Simulation summary

Q: What does r2SCAN give for Ca9In4N [I4/m, no. 87]?
A: The mean Bader atomic volume of calcium is 17.3 Å³, the mean Bader atomic volume of indium is 59.8 Å³ and the mean Bader atomic volume of nitrogen is 20.7 Å³.

Q: What does r2SCAN give for V4SiC2As [P-6m2, no. 187]?
A: The reflectivity (450 nm) is 43 %, the reflectivity (550 nm) is 53 %, the reflectivity (633 nm) is 56 % and the reflectivity (650 nm) is 56 %.

Q: What does r2SCAN+rVV10 give for Hg2PBrCl [C2/m, no. 12]?
A: The mean Bader atomic volume of mercury is 23.6 Å³, the mean Bader atomic volume of phosphorus is 19.7 Å³, the mean Bader atomic volume of bromine is 29.8 Å³ and the mean Bader atomic volume of chlorine is 25.7 Å³.

Task: estimate the r2SCAN+rVV10 shifted to the HSE06 gap result for ordered NaI0.8Cl0.2 [I4/mmm, no. 139].
Answer: refractive index for 589 nm light polarised normal to the c axis 1.85 and c-axis refractive index at 589 nm 1.84

Task: estimate the r2SCAN result for La3Si4 [Immm, no. 71].
Answer: absorption cross section per unit volume of a small sphere in water from 400 to 700 nm 15 μm²/μm³ and absorption cross section per unit volume of a small sphere in water from 700 to 1350 nm 5.7 μm²/μm³

Task: estimate the r2SCAN result for the 119Sn Mössbauer spectrum of PuCoSn [P-62m, no. 189].
Answer: δ(Sn) relative to CaSnO3 or SnO2 1.72 mm/s, nuclear quadrupole splitting of Sn -0.55 mm/s, principal EFG component Vzz at the Sn site 6.35 ×10²¹ V/m² and EFG asymmetry parameter η at the Sn site 0.51

Task: estimate the r2SCAN result for Li4MnSi2S7 [Cc].
Answer: average volume per atom 19.8 Å³/atom

Q: What does r2SCAN+U give for Ba3NiNb2O9 [P-3m1]?
A: The hole effective mass in the ab plane is 1.2 m₀ and the effective hole mass along the crystallographic c axis is 1.3 m₀.

Task: estimate the r2SCAN+rVV10 result for Sr3SnTe4 [P4/mmm, no. 123].
Answer: bulk/shear modulus ratio 1.67, longitudinal sound velocity 3.66 km s⁻¹, S-wave velocity VS 2.11 km s⁻¹, average sound speed v_avg 2.35 km s⁻¹, θD 212 K and theoretical minimum κL 0.40 W/(m K)

Q: What does r2SCAN+rVV10 give for C13H12O2 [P-1, no. 2]?
A: The computed minimum direct band gap is 1.97 eV.

Task: estimate the HSE06 result for NdCrOS2 [C2/m, no. 12] (remark: 4f levels left out).
Answer: computed minimum direct band gap 1.98 eV

Task: estimate the r2SCAN shifted to the HSE06 gap result for AgIn2F7 [R-3m, no. 166].
Answer: refractive index for 589 nm light polarised normal to the c axis 1.60 and c-axis refractive index at 589 nm 1.61

Q: What does r2SCAN+rVV10 give for Sr2MnAs2 [Ibam, no. 72]?
A: The mean atoms-in-molecules (AIM) charge on Sr is 1.41 e, the mean atoms-in-molecules (AIM) charge on Mn is 0.70 e and the mean atoms-in-molecules (AIM) charge on As is -1.76 e.

Q: What does r2SCAN+U+rVV10 shifted to the HSE06 gap give for K2MoO3(C2O4)·H2O [P21/c, no. 14]?
A: The principal refractive index at 589 nm (axis inclined 23° to c) is 1.71, the refractive index n along [010] at λ = 589 nm is 1.77 and the n(589 nm) at 27° from the a axis is 1.83.

Q: What does r2SCAN give for La2Au3ZnSn4 [P-4m2, no. 115]?
A: The principal EFG component Vzz at the La site is 5.03 ×10²¹ V/m², the EFG asymmetry parameter η at the La site is 0.11, the magnitude of CQ(La) is 25.1 MHz, the maximum lanthanum nuclear quadrupole resonance (NQR) frequency is 5.37 MHz, the principal EFG component Vzz at the Zn site is -4.33 ×10²¹ V/m² and the EFG asymmetry parameter η at the Zn site is 0.00.

Task: estimate the r2SCAN with spin–orbit coupling result for C12H9NO3S2 [P-1, no. 2].
Answer: spin-splitting energy ΔE (VB) 0.00 meV, k-linear spin-splitting coefficient of the valence band 0.00 eV Å, conduction band spin-splitting energy 0.00 meV and CB spin-splitting coefficient α 0.00 eV Å